DFT results

orthorhombic Ir$_2$AlGaO$_8$ (Imm2, No. 44)
functional: BLYP
remark: doubtful: it includes the strain energy of another functional's geometry
heat of formation: -1.5 eV atom⁻¹